DFT results

formula & system & functional & remark & isotropic ¹¹B hyperfine coupling a [MHz] & axial ¹¹B hyperfine coupling b (A∥ = a + 2b) [MHz] \\
\hline
c-boron nitride & O$_\text{N}$–V$_\text{N}$ center, charge +1, spin 1/2, about Cs symmetry, nucleus: B with 4 N at 1.55 to 1.57 Å, 2.61 Å from the atom with the most spin, mean of 2 alike & r²SCAN on HSE06 geometries & this charge is never the stable one; in a test radical the isotropic part was over 25% off the all-electron value & 5.91 & 0.65 \\